r²SCAN+rVV10 gives the surface formed by adsorbing 7.5 HF per nm² on fluorinated rutile GeO2(110) with terminal and bridging F coverages of 5.6 and 5.6 nm⁻², respectively (periodic surface cell, 1.07 nm² in area) (remark: a rebuilt layer, which a real surface needn't reach; sensitive to the slab's thickness) a mean q_Bader(Ge) before modification, lifted surface Ge bonded to 3 added F atoms of 2.65 e, a ⟨q_Bader⟩ after modification, lifted surface Ge bonded to 3 added F of 2.75 e, an average length of the intact Ge–O back bonds before surface modification (lifted surface Ge bonded to 3 added F) of 1.863 Å and an average length of the remaining back bonds to O on the modified surface, for lifted surface Ge binding 3 added F of 1.912 Å. r²SCAN+rVV10 predicts that the initially bare (10-10) surface of GaN after replacing 4.1 N per nm² with 3 Br each (periodic surface cell, 0.99 nm² in area) (remark: a rebuilt layer, which a real surface needn't reach) has a ⟨q_Bader⟩ before modification, surface Ga sites taking up 1 added Br of 1.62 e, an avg. Bader partial charge, surface Ga carrying 1 added Br, after modification of 1.60 e, an average backbond length to N before the modification for surface Ga bound to 1 of the added Br (intact backbonds only) of 1.918 Å and a final mean length of surviving Ga–N back bonds at surface Ga coordinated by 1 added Br of 1.910 Å. r²SCAN+rVV10 predicts that initially bare Ag(100), after adsorbing 24.1 F per nm² (1.33 nm² cell) (remark: a rebuilt layer, which a real surface needn't reach) has a mean q_Bader(Ag) before modification, lifted surface Ag bonded to 3 added F atoms of 0.00 e, a ⟨q_Bader⟩ after modification, lifted surface Ag bonded to 3 added F of 0.48 e, a mean interatomic distance r(Ag–Ag) in the intact back bonds before the surface is modified, for a lifted surface Ag that goes on to bind 3 added F of 2.873 Å and an avg. d(Ag–Ag) of intact backbonds after modification (lifted surface Ag bound to 3 added F) of 2.916 Å. r²SCAN+rVV10 gives the initially bare (111) surface of Cu2O after replacing 7.3 O per nm² with 2 Cl each (periodic surface cell, 1.24 nm² in area) (remark: a rebuilt layer, which a real surface needn't reach) a mean q_Bader(Cu) before modification, lifted surface Cu bonded to 3 added Cl atoms of 0.59 e, a ⟨q_Bader⟩ after modification, lifted surface Cu bonded to 3 added Cl of 0.58 e, a mean interatomic distance r(Cu–Cu) in the intact back bonds before the surface is modified, for a lifted surface Cu that goes on to bind 3 added Cl of 2.528 Å and an avg. d(Cu–Cu) of intact backbonds after modification (lifted surface Cu bound to 3 added Cl) of 2.807 Å. r²SCAN+rVV10 gives SiO2(0001) α-quartz surface bearing 9.7 F atoms per square nanometre, after each of 4.2 O atoms per square nanometre was swapped for 2 F atoms (periodic surface cell, 1.44 nm² in area) a ⟨q_Bader⟩ before modification, surface Si sites taking up 1 added F of 3.37 e, an avg. Bader partial charge, surface Si carrying 1 added F, after modification of 3.39 e, an average backbond length to O before the modification for surface Si bound to 1 of the added F (intact backbonds only) of 1.610 Å and a final mean length of surviving Si–O back bonds at surface Si coordinated by 1 added F of 1.601 Å. r²SCAN+rVV10 gives the (0001) surface of AlN, three quarters of its topmost aluminum atoms capped by NH2 and the remainder by NH3, following adsorption of 2.0 HCl per square nanometer (periodic surface cell, 1.00 nm² in area) (remark: a rebuilt layer, which a real surface needn't reach; the polar slab has an unscreened field) a mean q_Bader(Al) before modification, lifted surface Al bonded to 1 added Cl atoms of 2.50 e and a ⟨q_Bader⟩ after modification, lifted surface Al bonded to 1 added Cl of 2.52 e. r²SCAN+rVV10 gives initially unpassivated, dimerized diamond (100) in the symmetric (2×1) structure, after adsorbing 7.9 chlorine atoms per nm² (periodic surface cell, 1.01 nm² in area) (remark: r2SCAN+rVV10's magnetism here may be an artefact) a ⟨q_Bader⟩ before modification, surface C sites taking up 1 added Cl of -0.04 e, an avg. Bader partial charge, surface C carrying 1 added Cl, after modification of 0.16 e, a dbb(C–C), mean over intact back bonds, before modification, surface C bonded to 1 added Cl of 1.469 Å and a mean C–C back-bond length after modification, intact back bonds of surface C bonded to 1 added Cl of 1.569 Å. r²SCAN+rVV10 predicts that Au(100) + 23.8 H/nm² (adsorbed on the bare surface) (periodic surface cell, 1.34 nm² in area) (remark: a rebuilt layer, which a real surface needn't reach) has a mean q_Bader(Au) before modification, lifted surface Au bonded to 4 added H atoms of -0.05 e, a ⟨q_Bader⟩ after modification, lifted surface Au bonded to 4 added H of 0.19 e, a mean interatomic distance r(Au–Au) in the intact back bonds before the surface is modified, for a lifted surface Au that goes on to bind 4 added H of 2.900 Å and an avg. d(Au–Au) of intact backbonds after modification (lifted surface Au bound to 4 added H) of 2.934 Å. r²SCAN+rVV10 gives initially unpassivated, dimerized germanium (100) in the buckled p(2×2) structure, after adsorbing 6.3 sulfur atoms per nm² (periodic surface cell, 1.28 nm² in area) (remark: a rebuilt layer, which a real surface needn't reach) a ⟨q_Bader⟩ before modification, surface Ge sites taking up 2 added S of 0.07 e, an avg. Bader partial charge, surface Ge carrying 2 added S, after modification of 0.73 e, a dbb(Ge–Ge), mean over intact back bonds, before modification, surface Ge bonded to 2 added S of 2.475 Å and a mean Ge–Ge back-bond length after modification, intact back bonds of surface Ge bonded to 2 added S of 2.475 Å. r²SCAN+rVV10 predicts that the tetragonal SrTiO3(001) surface with TiO2 termination, bare to begin with, plus 0.8 adsorbed HCl per nm² (periodic surface cell, 1.21 nm² in area) has a ⟨q_Bader⟩ before modification, surface O sites taking up 1 added H of -1.25 e, an avg. Bader partial charge, surface O carrying 1 added H, after modification of -1.30 e, a mean length of the intact back bonds to Sr, Ti before the modification (surface O bonded to 1 H of the added atoms) of 2.309 Å and a mean length of the intact back bonds to Sr, Ti after the modification (surface O bonded to 1 H of the added atoms) of 2.606 Å. r²SCAN+rVV10 gives Rh(111) + 5.4 O/nm² (adsorbed on the bare surface) (periodic surface cell, 0.75 nm² in area) (remark: r2SCAN+rVV10's magnetism here may be an artefact) a ⟨q_Bader⟩ before modification, surface Rh sites taking up 1 added O of -0.05 e, an avg. Bader partial charge, surface Rh carrying 1 added O, after modification of 0.24 e, a dbb(Rh–Rh), mean over intact back bonds, before modification, surface Rh bonded to 1 added O of 2.668 Å and a mean Rh–Rh back-bond length after modification, intact back bonds of surface Rh bonded to 1 added O of 2.686 Å. r²SCAN+rVV10 predicts that clean 4H-SiC(11-20) after uptake of 7.5 HBr/nm² (periodic surface cell, 1.07 nm² in area) has a ⟨q_Bader⟩ before modification, surface Si sites taking up 1 added Br of 2.75 e, an avg. Bader partial charge, surface Si carrying 1 added Br, after modification of 2.87 e, an average backbond length to C before the modification for surface Si bound to 1 of the added Br (intact backbonds only) of 1.792 Å and a final mean length of surviving Si–C back bonds at surface Si coordinated by 1 added Br of 1.858 Å. r²SCAN+rVV10 predicts that Al(100) + 12.6 S/nm² (adsorbed on the bare surface) (periodic surface cell, 1.27 nm² in area) (remark: a rebuilt layer, which a real surface needn't reach) has a mean q_Bader(Al) before modification, lifted surface Al bonded to 4 added S atoms of 0.00 e, a ⟨q_Bader⟩ after modification, lifted surface Al bonded to 4 added S of 2.35 e, a mean interatomic distance r(Al–Al) in the intact back bonds before the surface is modified, for a lifted surface Al that goes on to bind 4 added S of 2.820 Å and an avg. d(Al–Al) of intact backbonds after modification (lifted surface Al bound to 4 added S) of 3.079 Å.